First-principles data

Task: estimate the ωB97M-V with measured sublimation enthalpies result for the reaction WF6(g) + 2 (CH3)2NNH2(g) → W(s) + 2 CH3NCH2(g) + N2(g) + 6 HF(g) (remark: this method missed its lab check).
Answer: ΔrH(298 K) 2.09 eV

Q: What does r²SCAN give for an In atom (bonded to 6 O and 1 H; to 6 O without the defect; 2.43 Å from the defect) at interstitial H (charge -1; as H on metal; nearest metals In at 1.9 Å, In at 1.9 Å, In at 2.4 Å, In at 3.1 Å and In at 3.2 Å) in amorphous ternary oxide containing indium and gallium in a mole ratio of 3 to 1 (remark: not checked against measurements; a learned potential made the glass; usually not the lowest form at this charge; without the cell's charged background, about 0.2 eV higher per unit of positive charge; with the core hole its sign may differ)?
A: The In 1s binding energy shift in the initial-state approximation, relative to the In mean in the pristine film is -0.03 eV and the change in the atom's initial-state In 1s binding energy on introducing the defect is 0.10 eV.

Task: estimate the r2SCAN ΔSCF on r2SCAN+rVV10 geometries result for a C atom (in C2H5; bonded to 3 H and C) of reacted AlEt3 (split into C4H10AlCl (with Cl from the slab, with no bond to the surface) and C2H5 (on Si)) on Si0.5Ge0.5(100)-(2×1):Cl with one Cl per dimer atom (coverage 0.82 per nm²) (remark: its lab check passed, but had no case like this; one random arrangement of the alloy; other products may be lower).
Answer: C 1s core-level binding energy (CLBE, from the surface's pre-adsorption vacuum level, aligned to one measured peak) 289.72 eV

Task: estimate the rev-vdW-DF2 result for Ru(dmbd)(CO)3* → Ru(CO)3* + dmbd* on Ru(10-15) + 5.9 CO/nm² (1.69 nm² cell, dmbd: 2,3-dimethylbutadiene) (remark: this method missed its lab check on clean surfaces' barriers; the clean surface was searched harder than the layer; no saddle was found on the path).
Answer: adsorbate-induced change in the proposed pathway's maximum energy with respect to the clean surface (gas reference) 1.04 eV

Task: estimate the B3LYP-D4/C-PCM result for the second transition state of Sc-N bond rupture in the wet etching of ScN by aqueous HF2⁻ (cluster model ScF2(H2O)-NHSc(OH)2(H2O)) (3 further explicit waters, etchant at 1 mol/L, a path on which the metal first binds the new group; at this point: Sc-F forms).
Answer: Sc–N_LG distance (LG: leaving group) 2.173 Å, abs(ν_imag) 118 cm^-1, incipient Sc–F bond length 2.848 Å and angle θ between the incipient bond and the bond to the leaving group (LG) 93 deg

Task: estimate the PBEsol ΔSCF on r2SCAN+rVV10 geometries result for an O atom (bonded to H and Si, and to Hf of the surface; donating an H bond to O) of intact adsorbed SiMe3(OH) on hydroxyl-covered monoclinic HfO2(-111) with OH densities of 2.3 nm⁻² (terminal) and 2.3 nm⁻² (bridging) (coverage 0.76 per nm²) (remark: not checked against measurements).
Answer: core-level O 1s binding-energy shift (relative to O bonded to H and Si in gaseous SiMe3(OH)) -1.03 eV

Q: What does HSE give for Si on Zr's site next to a vacancy of O in monoclinic ZrO2 [P21/c] (charge +1, spin 1/2, on the O site with 3 Zr at a mean 2.09 Å, about C1 symmetry, nucleus: O with 1 Si at 1.70 Å and 3 Zr at 2.22 to 2.64 Å, 3.85 Å from the atom with the most spin) (remark: this charge is never the stable one)?
A: The isotropic ¹⁷O HFCC is -10.3 MHz, the ¹⁷O anisotropic HFCC A_aniso (A∥ = A_iso + 2A_aniso) is -3.49 MHz, the electric quadrupole interaction constant eQV_zz/h of O-17 is -3.78 MHz, the asymmetry parameter η is 0.48, the ∫(ρ↑ − ρ↓) dV over the atom's Voronoi cell is 0.062 electrons and the s-orbital spin population in the atom's PAW sphere is 0.001 electrons.

Q: What does HSE06-D3(BJ)//r2SCAN+rVV10 give for the reaction Hf* + 4 F* + 2 Hdmae(g) → Hf vacancy + HfF2(dmae)2(g) + 2 HF(g) (dmae = 2-dimethylaminoethoxide) at a top Hf atom (originally bonded to 6 F; already out on the surface, 6.3 Å from its lattice site) on fluorine-terminated m-HfO2(-111) with a F surface density of 18.3 nm⁻² (in a rebuilt form of the surface, 1.31 nm² cell) (remark: r2SCAN+rVV10 missed its lab check on which materials etch; the last uptake includes an O atom's return to its site; the surface has many rebuilt forms, and lower ones may exist; the surface is metastable, as it has a lower form)?
A: The overall reaction energy per removed atom is 2.18 eV.

Q: What does rev-vdW-DF2 give for a bilayer of ZrSSe (S-Zr-Se from the bottom) on ZrS2 in AbC CbA stacking (sites lettered from the bottom, anions in capitals, strained to a common lattice) (remark: not checked against measurements)?
A: The electrostatic potential step Δφ across the slab (vacuum above minus below) is -22.6 mV.

Q: What does PBEsol on rescaled r2SCAN geometries give for the manganese–carbon pair, where manganese replaces aluminum and carbon is displaced from the center of a vacant nickel site, in NiAl (nickel monoaluminide) [Pm-3m] (CsCl type structure, 108-site supercell, 3.78 Å apart, on lattice sites 4.75 Å apart, sharing 1 host neighbour, C beside 1 Ni and 4 Al) (remark: not checked against measurements; the lone C has another site of nearly the same energy; may include binding to the vacancy beside C)?
A: The binding energy of the complex (positive if association is favoured) is 0.008 eV.

Q: What does r2SCAN+rVV10 give for the band of the skeletal bend at Ru bonded to six C and three Mo (one mode per cell) at the reacting site after the step Ru(dmbd)(CO)3 → Ru(dmbd)(CO)2* + CO* (dmbd = 2,3-dimethylbutadiene) on Mo(110) (clean) (1.1 nm² cell) (remark: such values missed their lab check in r2SCAN+rVV10; the product may have lower forms)?
A: The harmonic frequency is 454 cm^-1 and the harmonic wavenumber with deuterium substituted for hydrogen is 451 cm^-1.

Q: What does r²SCAN give for an O atom (bonded to 3 Ga; 2.38 Å from the defect) at an O vacancy with one H 3.2 Å away (charge -1; as H on metal; the missing O was bonded to 1 In and 2 Ga; the metals nearest to the vacant site are In at 1.7 Å, Ga at 1.7 Å, Ga at 2.2 Å, Ga at 2.6 Å and Ga at 3.5 Å) in amorphous ternary oxide containing indium and gallium in a mole ratio of 1 to 1 (remark: such values missed their lab check; a learned potential made the glass; metals trap two of the electrons, and in HSE06 such forms are almost never as stable as charge +1; includes a lasting rearrangement of the glass)?
A: The oxygen-17 quadrupolar coupling C_Q is 5.68 MHz and the electric field gradient asymmetry parameter is 0.40.

Task: estimate the r2SCAN molecular dynamics result for the recoil ejection of SiF from the surface of (101) surface of α-cristobalite (SiO2) with 4.9 F nm⁻² (kick 50° from the outward normal at a random open azimuth to the group SiF as a whole, which has 3 Si-O bonds to the surface and whose Si lies 1.45 Å below the highest atom, 1.63 nm² cell at 0 K, one trajectory after a recoil of 29.55 eV).
Answer: E_kin,⊥(SiF) at t = 7.44 fs 9.78 eV, E_kin,⊥(SiF) at t = 17.27 fs 5.60 eV, E_kin,⊥(SiF) at t = 28.75 fs 3.98 eV, E_kin,⊥(SiF) at t = 40.65 fs 3.32 eV, E_kin,⊥(SiF) at t = 55.91 fs 2.70 eV and E_kin,⊥(SiF) at t = 71.71 fs 1.88 eV

Q: What does PBEsol on r2SCAN geometries give for W diffusion by exchange with a vacancy in Mo3Al [Pm-3n] (on Mo's site, paired with a vacancy of Mo) (remark: not checked against measurements)?
A: The solute–vacancy binding energy (positive = attractive) is 0.01 eV.

Task: estimate the detailed balance with unit sticking on optB88-vdW//rev-vdW-DF2 result for Al(iPr-amd)(CH3)2 adsorbed on Al/Cu-terminated η2-CuAl(001) (axes b < c < a) (iPr-amd: N,N'-diisopropylacetamidinate) (remark: the same calculation in rev-vdW-DF2 missed its lab check on binding energies).
Answer: desorption rate constant at 200 °C, log10(k/s⁻¹) 6.4, desorption rate constant at 300 °C, log10(k/s⁻¹) 9.1 and desorption rate constant at 400 °C, log10(k/s⁻¹) 11.0

Q: What does HSE give for the Ga_{Ge}–V_{Ge} complex in alpha-germanium (at the measured lattice, charge 0, spin 1/2, about Cs symmetry, nucleus: Ge with 3 Ge at 2.48 to 2.53 Å, 3.58 Å from the atom with the most spin, mean of 2 alike) (remark: sensitive to the k-mesh; rough, as it's sensitive to the k-mesh; the isotropic part lacks core polarization)?
A: The germanium-73 hyperfine tensor eigenvalue closest to zero is -41.4 MHz, the ⁷³Ge A-tensor principal component (second largest in magnitude) is -42.4 MHz and the germanium-73 hyperfine interaction along the principal axis of strongest coupling is -47.6 MHz.